Q: What does a tunnelling model on HSE06+SOC give for P_Si at the a-Ti0.50(Si,Ge)0.50/Si0.5Ge0.5 interface (sample 3, plane 2, site 1, coordinated by 4 Si)?
A: The base-10 logarithm of the contact resistivity in Ω·cm² is -9.10.